Computed values

[DFT-PBEsol] Ti5Fe2C5Sb (#123): V/N = 10.8 Å³ per atom
[G0W0 from HSE06 with spin-orbit coupling] IrCdIn (Pmmm), start: HSE06: energy margin of the topological classification (G0W0) = 0.49 eV, E_inv (G0W0, negative for inverted bands) = -4.40 eV, lasting inversion energy from one-shot GW = -0.49 eV